First-principles data

Within r²SCAN linear response, Monte Carlo, cubic Fe5CoGe2 (space group Pn-3m) (transition: Curie) is found to have a Curie temperature by linear response of 1100 K.

monoclinic iron(III) oxide (space group C2/c) was studied in r²SCAN linear response, Monte Carlo, where its Curie temperature by linear response equals 937 K. In experiments on Fe2O3 (maghemite (γ), inverse spinel, Fd-3m), the Curie temperature is 675 °C (obtained by extrapolation).